formula; symmetry; system; theory; remark; result
Ti5C3Se2; R-3m; -; r2SCAN; -; compression modulus 186 GPa
Sc3SeS3; I4132, No. 214; -; r2SCAN; -; compression modulus 69 GPa
ThPdSi; P63mc, No. 186; -; r2SCAN; -; cell volume per atom 21.3 Å³ per atom
Mg3In2O6; Pmc21, No. 26; -; r2SCAN; -; "mass density 5.49 g/cm^3; formation energy ΔEcp relative to the most competing phases 116 meV per atom; cohesive energy of the solid 4.80 eV/atom"
Al4C2SeS; I-4, No. 82; -; r²SCANh; -; net spin moment 0.00 μB per atom
HfMn6Ge6(0001) surface; P6/mmm, No. 191; -; RPBE; -; work function Φ 4.75 eV
Mg7Sc16SbO32; P-43m, No. 215; -; r²SCAN0; -; calculated E_gap 0.00 eV
K4Au7Ge2; R-3m, No. 166; -; r2SCAN; -; compression modulus 47 GPa
Na2CeMnO4; I-4m2, No. 119; -; r²SCAN+U; -; cell volume per atom 12.8 Å³ per atom
HfAu2; I4/mmm, No. 139; compare: elements; RPBE; -; "RPBE equilibrium volume 19.19 Å³ per atom; ΔEf (RPBE) -0.543 eV/atom; maximum local magnetic moment (RPBE) 0.00 Bohr magnetons"
Y3CuO6; Ia-3; -; r2SCAN; -; net spin moment 0.00 μB per atom
Al7VSi8O28; P1, No. 1; -; r2SCAN; the magnetic order is undecided; net spin moment 0.05 μB per atom